Task: estimate the DFT (r2SCAN) result for the (001) surface of Ag2Ga2Se3S [C2].
Answer: surface energy 0.39 J/m²